Within r2SCAN+D3(BJ), neutral S on the Ta site (site 1 of 2) in Ta$_{2}$MoVS$_{8}$ (Pmm2) (supercell size: 24 atoms) is found to have an average outward relaxation of the first-neighbor shell around the defect of 0.045 Å and a largest displacement of a host atom of 0.108 Å.
Sr$_{3}$Hf$_{3}$HO$_{8}$ (I4/mcm) (middle impurity pair) was studied in BEEF-vdW (remark: doubtful), where its net spin magnetic moment per cell equals 0.182 μ_B and its largest atomic spin magnetic moment equals 0.022 μ_B.
Within r2SCAN+rVV10, Fe replacing Mn in TiMn$_{2}$ (Fd$\bar{3}$m) (sublattice concentration 1/16) (remark: doubtful) is found to have a DOS within ~0.4 eV of E$_{F}$ of 0.698 states/eV per atom, a spin polarisation near the Fermi level of 3.31 %, a net spin magnetic moment per cell of 17.02 μ_B and a largest atomic spin magnetic moment of 2.641 μ_B.
Within PET-OMat-S (machine-learned potential), the BeZn$_{4}$S$_{3}$Te$_{2}$(11$\bar{2}$0) surface (R3m) (7.9 Å thick film) is found to have a surface energy γ of 0.07 J/m2.
Within r2SCAN+D3(BJ)-ATM, the Hf$_{3}$RhPd$_{2}$Al$_{3}$(10$\bar{1}$0) surface (P$\bar{6}$2m) (12.4 Å thick film) is found to have a surface energy γ of 2.32 J/m2.
the ScAl$_{5}$N$_{6}$(10$\bar{1}$0) surface (P31m) (14.3 Å thick film) was studied in HISS, where its ionization energy equals 7.12 eV.
I substituting for Te (site 2 of 2) in mitrofanovite Pt3Te4 (R-3m) (1 in 16) was studied in r2SCAN+D3(BJ), where its substitutional energy equals 0.46 eV.
Within HSE06 hybrid DFT, the (11-20) surface of Sc4PtAu2Zn (R-3m) (7.0 Å film) is found to have a calculated band gap E$_{g}$ of 0.00 eV.
In replacing Zn in YZnGe (P6$_{3}$/mmc) (dopant: In, 25%) was studied in HSE06 hybrid DFT, where its DOS within ~0.4 eV of E$_{F}$ equals 0.266 states/eV per atom.
the MnP-type nickel monosilicide(001) surface (Pnma) (13.8 Å thick film) was studied in r2SCAN meta-GGA, where its surface energy γ equals 2.04 J/m2.
Within PET-OMat-S (machine-learned potential), neutral As on the Cu site in BaCuBiAs (P4/nmm) (32-atom simulation cell, with respect to the elemental phases) is found to have an E$_{form}$ of 0.75 eV.
FeCo$_{10}$Ni (Pmm2) was studied in r2SCAN meta-GGA, where its net magnetic moment μ equals 1.73 μB per atom.